Calculated properties

compound & symmetry & method & highest zone-centre vibration of the computed cell [cm⁻¹] \\
\hline
orthorhombic C3 W2 & Imm2, orthorhombic & PET-MAD-S 1.6 (machine-learned potential) & 769.0 \\